Calculated properties

[PBEsol] LaNiCd (space group No. 189): bulk modulus K = 78 GPa
[r2SCAN+U] Cr2SiO4 (chromous orthosilicate) (space group No. 70): total magnetic moment per atom = 0.0 μB/atom
[r2SCAN+rVV10] Mn3N(11-22) surface (space group No. 182): surface energy γ = 1.9 J/m^2
[r²SCAN] CoSn (space group P213): G = 55 GPa, E-modulus = 144 GPa
[r²SCAN] Mg2ScSbO6 (space group No. 146): bulk modulus K = 158 GPa
[r²SCAN] SrCaSn2O6 (space group No. 123): calculated VBM–CBM gap = 2.4 eV
[r²SCAN] K2In7 (space group No. 164): theoretical density = 5.49 g/cc, energy relative to the most stable decomposition products = 50 meV atom⁻¹, cohesive energy of the solid = 2.26 eV/atom, N(EF) = 0.45 per eV per atom
[r²SCAN] Sc2Ni2Sn (space group Cmmm), (111) surface, no spin: surface energy γ = 1.3 J/m^2
[r²SCAN] Nb2FeB2 (space group No. 127): bulk modulus K = 247 GPa
[r²SCAN] NiPdGe2 (space group No. 11): average volume per atom = 15 Å³ per atom
[r²SCAN] Bi2MgSnO6 (space group No. 146): average volume per atom = 13 Å³ per atom
[r²SCAN] Cr5Ga (space group No. 65): calculated VBM–CBM gap = 0.0 eV
[r²SCAN] InRuO4 (space group No. 14): theoretical density = 6.61 g/cc, energy relative to the most stable decomposition products = 5 meV atom⁻¹, cohesive energy of the solid = 4.71 eV/atom
[r²SCAN] Cr2B (space group I4/mcm), (111) surface, no spin: surface energy γ = 3.9 J/m^2
[r2SCAN+rVV10] ordered Mg0.2Zn0.8S (space group No. 82): total magnetic moment per atom = 0.0 μB/atom
[r²SCAN] LaZrTa3O11 (space group No. 182): average volume per atom = 13 Å³ per atom